DFT results

1. InEt3 adsorbed on hydroxylated wurtzite ZnO(0001), with 5.6 bridging OH per nm², not dissociated, surface concentration 0.92E14 cm-2: rev-vdW-DF2//r2SCAN+rVV10 (remark: not checked against measurements; the slab has an unscreened polarization field; at best metastable, as a reacted form is lower in r2SCAN+rVV10; a bond of the surface opens) E_slab+ads − E_slab − E_ads,free -1.38 eV
2. H₂O₂ on the fully Si–CH₃ terminated Si(111) surface, not dissociated, surface concentration 0.87E14 cm-2: r2SCAN+rVV10 (remark: not checked against measurements; at best metastable, as a reacted form is lower in r2SCAN+rVV10) E_slab+ads − E_slab − E_ads,free -0.21 eV
3. WO₂Cl₂ on hydroxylated α-Al₂O₃(0001) with 15.3 bridging OH per nm², not dissociated, surface concentration 0.73E14 cm-2: RPBE-D3//r2SCAN+rVV10 (remark: not checked against measurements; a bond of the surface opens) E_slab+ads − E_slab − E_ads,free -1.10 eV
4. OH on the bare copper (100) surface, not dissociated, surface concentration 0.99E14 cm-2: RPA@PBEsol//r2SCAN+rVV10 E_slab+ads − E_slab − E_ads,free -3.09 eV
5. MeSH adsorbed on fluorinated monoclinic HfO2(-111), with 18.3 F per nm², coverage 0.76 per nm², intact: rev-vdW-DF2//r2SCAN+rVV10 (remark: not checked against measurements; the surface is metastable, as it has a lower form; a bond of the surface opens) E_slab+ads − E_slab − E_ads,free -0.74 eV
6. OH adsorbed on bare Ni(111), coverage 1.20 per nm², intact: r2SCAN+rVV10 (remark: this method missed its lab check) E_slab+ads − E_slab − E_ads,free -3.61 eV
7. NbCl₅(ads) on freestanding ML-MoS₂, not dissociated, surface concentration 0.72E14 cm-2: RPBE-D3//r2SCAN+rVV10 (remark: not checked against measurements) E_slab+ads − E_slab − E_ads,free -0.53 eV
8. SiPh(OMe)3 adsorbed on amorphous SiO2 with 4.1 F per nm², coverage 0.69 per nm², intact: r2SCAN+rVV10 (remark: not checked against measurements; one small patch, and a learned potential made the glass; the surface is metastable, as it has a lower form) E_slab+ads − E_slab − E_ads,free -0.89 eV
9. CH₃CCH/ε-TaN(101̄1) (N-terminated surface): r2SCAN+rVV10//rev-vdW-DF2 (remark: the same calculation in rev-vdW-DF2 missed its lab check) chemisorption or physisorption energy (negative if bound) -3.88 eV, formation energy relative to CH₄(g) and H₂(g) 1.43 eV
10. Al(CH3CH(CH2)CH3)Cl2 adsorbed on Al/Co-terminated CoAl(110): r2SCAN+rVV10//rev-vdW-DF2 (remark: the same calculation in rev-vdW-DF2 missed its lab check; some starts fell apart, so it may be short-lived; the slab's lower magnetic state isn't used) chemisorption or physisorption energy (negative if bound) -2.18 eV, reaction energy to form it from solid aluminum and gaseous CH₄, HCl and H₂ -1.54 eV
11. ZnF₂(ads) on Mo(110): r2SCAN+rVV10//rev-vdW-DF2 (remark: the same calculation in rev-vdW-DF2 missed its lab check; an adsorbate has partly split; some starts fell apart, so it may be short-lived) chemisorption or physisorption energy (negative if bound) -3.01 eV, formation energy E_f with respect to solid zinc and gaseous HF and H₂ -2.42 eV
12. HfCp2Cl2 adsorbed on Si0.5Ge0.5(100)-(2×1), with one H on each dimer atom, not dissociated, surface concentration 0.82E14 cm-2: ωB97M-V//r2SCAN+rVV10 (remark: not checked against measurements; one random arrangement of the alloy) E_slab+ads − E_slab − E_ads,free -0.77 eV
13. benzotriazole adsorbed on bare NiSi(010), in the setting Pnma, whose b is the shortest axis, not dissociated, surface concentration 0.89E14 cm-2: r2SCAN+rVV10 (remark: not checked against measurements; the thin slab distorts; the surface is metastable, as it has a lower form) E_slab+ads − E_slab − E_ads,free -2.07 eV
14. AlCl₃ at the β-Si₃N₄(0001) surface with Cl and NH densities of 6.0 and 6.0 per nm², not dissociated, surface concentration 0.67E14 cm-2: rev-vdW-DF2//r2SCAN+rVV10 (remark: not checked against measurements; counts from the monomer, though the vapour can be largely dimers) E_slab+ads − E_slab − E_ads,free -0.42 eV
15. SiH₃Cl/NiAl(110) adsorption system with a bare substrate, not dissociated, surface concentration 1.08E14 cm-2: rev-vdW-DF2 (remark: the same calculation in r2SCAN+rVV10 missed its lab check; partly dissociated, with a bond stretched by over 18%; at best metastable, as a reacted form is lower in r2SCAN+rVV10) E_slab+ads − E_slab − E_ads,free -1.02 eV
16. AlCl3 adsorbed on fluorinated monoclinic ZrO2(001), with 7.5 bridging F per nm², coverage 0.93 per nm², intact: r2SCAN+rVV10 (remark: not checked against measurements; counts from the monomer, though the vapour can be largely dimers) E_slab+ads − E_slab − E_ads,free -2.31 eV